Simulation summary

Compound & Theory & Result \\
\hline
β-Al0.25In0.5Ga1.25O3/β-AlInxGa1−xO3 (x = 0.25) interface grown on β-Al0.75In0.5Ga0.75O3(−201) & a dielectric-dependent hybrid with spin–orbit coupling & conduction-band offset (β-AlIn0.25Ga0.75O3 minus β-Al0.25In0.5Ga1.25O3) 0.523 eV; calculated band gap of β-Al0.25In0.5Ga1.25O3 4.63 eV; calculated band gap of β-AlIn0.25Ga0.75O3 5.55 eV \\
InxGa1−xN (x = 0.25)/AlxGa1−xN (x = 0.875) interface grown on GaN(0001) & HSE06 with spin–orbit coupling & conduction-band offset (Al0.875Ga0.125N minus In0.25Ga0.75N) 1.76 eV; calculated band gap of In0.25Ga0.75N 2.30 eV; calculated band gap of Al0.875Ga0.125N 4.80 eV \\
InxGa1−xAs (x = 0.9375)/In0.3125Al0.6875As0.875P0.125 interface grown on AlAs0.375Sb0.625(001) & HSE06 with spin–orbit coupling & conduction-band offset (In0.3125Al0.6875As0.875P0.125 minus In0.9375Ga0.0625As) 0.963 eV; valence-band offset (In0.9375Ga0.0625As minus In0.3125Al0.6875As0.875P0.125) 0.275 eV; calculated band gap of In0.9375Ga0.0625As 0.334 eV; calculated band gap of In0.3125Al0.6875As0.875P0.125 1.57 eV \\
ZnxCd1−xSe (x = 0.125)/Zn0.75Cd0.25Se0.5Te0.5 interface grown on Zn0.25Cd0.75Se(001) & HSE06 with spin–orbit coupling & conduction-band offset (Zn0.75Cd0.25Se0.5Te0.5 minus Zn0.125Cd0.875Se) 0.715 eV; valence-band offset (Zn0.125Cd0.875Se minus Zn0.75Cd0.25Se0.5Te0.5) -0.472 eV; calculated band gap of Zn0.125Cd0.875Se 1.44 eV; calculated band gap of Zn0.75Cd0.25Se0.5Te0.5 1.68 eV \\
AlAs1−xSbx (x = 0.25)/AlAs interface grown on AlAs(001) & HSE06 with spin–orbit coupling & conduction-band offset (AlAs minus AlAs0.75Sb0.25) 0.0580 eV; valence-band offset (AlAs0.75Sb0.25 minus AlAs) 0.504 eV; calculated band gap of AlAs0.75Sb0.25 1.43 eV; calculated band gap of AlAs 1.99 eV \\
CdTe/Zn0.375Cd0.5625Mg0.0625Te on CdTe(110) & HSE06 with spin–orbit coupling & conduction-band offset (Zn0.375Cd0.5625Mg0.0625Te minus CdTe) 0.0445 eV; valence-band offset (CdTe minus Zn0.375Cd0.5625Mg0.0625Te) -0.0299 eV; calculated band gap of CdTe 1.27 eV; calculated band gap of Zn0.375Cd0.5625Mg0.0625Te 1.28 eV \\
InxGa1−xAs (x = 0.5)/In0.125Al0.75Ga0.125As0.625Sb0.375 interface grown on InP(001) & HSE06 with spin–orbit coupling & conduction-band offset (In0.125Al0.75Ga0.125As0.625Sb0.375 minus In0.5Ga0.5As) 0.884 eV; valence-band offset (In0.5Ga0.5As minus In0.125Al0.75Ga0.125As0.625Sb0.375) -0.00927 eV; calculated band gap of In0.5Ga0.5As 0.652 eV; calculated band gap of In0.125Al0.75Ga0.125As0.625Sb0.375 1.53 eV \\
GaAs1−xSbx (x = 0.75)/AlAs interface grown on In0.9375Al0.0625P(001) & HSE06 with spin–orbit coupling & conduction-band offset (AlAs minus GaAs0.25Sb0.75) -0.0952 eV; valence-band offset (GaAs0.25Sb0.75 minus AlAs) 1.12 eV; calculated band gap of GaAs0.25Sb0.75 0.651 eV; calculated band gap of AlAs 1.68 eV \\